{"compound": "Sc₆Ni₂RuIr₃", "space_group": "C2/m, no. 12", "method": "DFT-r2SCAN", "mean distance from Ru to its 8 nearest neighbours [Å]": 2.762, "mean distance from Ni to its 8 nearest neighbours [Å]": 2.765}